Simulation summary

When an ordered Hf$_{0.5}$Ti$_{0.5}$O$_2$(010) slab (space group #7) (15.0 Å film) is calculated with vdW-DF-cx, the ionization potential is 7.36 eV.
When a sheet of ordered W$_{0.5}$Mo$_{0.5}$SSe (space group #6) (1 layer) is calculated with PBE+D3(BJ) (remark: doubtful), the ionization potential is 5.13 eV.
We ran PBE+D3 on a sheet of IPZn$_2$ (space group #160) (2 layers) (remark: doubtful) and found that its ionization potential is 4.44 eV.
When a sheet of Br$_2$Zn is calculated with MS2, the ionization potential is 7.27 eV.
We ran rev-vdW-DF2 on a baddeleyite-type O$_2$Ti(100) slab (14.1 Å film) and found that its ionization potential is 7.82 eV. As measured, O2Ti (phase not stated) has an ionisation energy of 7.3 eV.
When a (10-10) film of TeZn (about 7 Å thick, with S for the outermost Te) is calculated with PBE, the ionization potential is 5.90 eV.
When a cristobalite-type GeO$_2$(001) slab (space group #92) (11.0 Å film) is calculated with LDA, the ionization potential is 8.09 eV.
When the (010) surface of Ag2O3 (space group Fdd2) (6.5 Å film) is calculated with r²SCAN, the ionization potential is 6.81 eV.
When a ferroelectric orthorhombic O$_2$Zr(100) slab (10.5 Å film) is calculated with HSE06, the ionization potential is 8.33 eV.
When a sheet of 2H-SnS2 (space group P-3m1) (2 layers) is calculated with PBE+D3, the ionization potential is 7.02 eV. Measurements on SnS2 (P-3m1) find an ionisation energy of 6.44 eV (single crystal, 300 K, slight surface contamination, possible band bending, XPS).
When a sheet of ordered Sn$_{0.5}$Ge$_{0.5}$Sb$_2$Te$_3$Se is calculated with PBEsol, the ionization potential is 4.86 eV.
We ran vdW-DF2 on a GeO$_4$Ti(010) slab (space group #65) (6.5 Å film) and found that its ionization potential is 8.10 eV.
When the (010) surface of SnSiO4 (space group Cmmm) (16.3 Å film) is calculated with r²SCAN, the ionization potential is 7.42 eV.
We ran PBE+D3(BJ) on a sheet of Hf$_2$S$_6$Zr (space group #12) (2 layers) and found that its ionization potential is 6.35 eV.
When the (11-20) surface of AuCu3OS (space group R3m) (6.6 Å film) is calculated with HSE06, the ionization potential is 5.98 eV.
We ran PBEsol on an O$_4$SnTi(100) slab (space group #31) (7.7 Å film) and found that its ionization potential is 6.21 eV.
When an O$_5$Ta$_2$(010) slab (space group #65) (6.5 Å film) is calculated with PBEsol, the ionization potential is 5.65 eV.
We ran PBE on a cubic Li$_2$S(110) slab (8.1 Å film) and found that its ionization potential is 5.37 eV.
When an ordered PbS$_{0.5}$Se$_{0.5}$(11$\bar{2}$0) slab (space group #166) (8.5 Å film) is calculated with HSE06@PBE, the ionization potential is 5.01 eV.
When a sheet of ordered In$_{0.5}$Ga$_{0.5}$Se (space group #160) (1 layer) is calculated with HSE06@PBE (remark: doubtful), the ionization potential is 6.49 eV.
We ran TPSS on an InN(110) slab (space group #216) (5.4 Å film) and found that its ionization potential is 5.05 eV.
When an alpha-O$_2$Te(001) slab (space group #92) (9.3 Å film) is calculated with r²SCAN, the ionization potential is 5.44 eV.
We ran BLYP on the (11-20) surface of SnGe (space group R-3m) (8.8 Å film, hydrogen-capped) and found that its ionization potential is 4.35 eV.
When a SSn(010) slab (space group #62) (4.0 Å film) is calculated with rVV10, the ionization potential is 5.24 eV. Measurements on SSn (Pnma) find an ionisation energy of 4.71 eV (single crystal, 300 K, XPS).
When the (100) surface of matlockite-type SrFBr (space group P4/nmm) (10.4 Å film) is calculated with rVV10, the ionization potential is 5.84 eV.
We ran PBE+D3(BJ) on a sheet of BiSbSe$_2$Te (space group #160) (1 layer) and found that its ionization potential is 5.56 eV.
We ran PBE on the (11-20) surface of GeSiCSn (space group P3m1) (3.7 Å film) and found that its ionization potential is 4.75 eV.
We ran HSE06@PBE on an ordered Ge$_{0.5}$Sn$_{0.5}$S$_{0.5}$Te$_{0.5}$(11$\bar{2}$0) slab (space group #160) (4.2 Å film) and found that its ionization potential is 5.22 eV.
When a sheet of ordered Hf$_{0.4}$Zr$_{0.6}$S$_2$ (space group #12) (1 layer) is calculated with vdW-DF-cx, the ionization potential is 6.38 eV.
We ran PBE on the (100) surface of MgZnF4 (space group P-421m) (4.7 Å film) and found that its ionization potential is 8.85 eV.
When a PbSSeSn(11$\bar{2}$0) slab (space group #160) (10.7 Å film) is calculated with PBE, the ionization potential is 4.40 eV.
We ran HSE06@PBE on a sheet of GaIn$_5$Se$_6$ (space group #8) (2 layers) (remark: doubtful) and found that its ionization potential is 6.04 eV.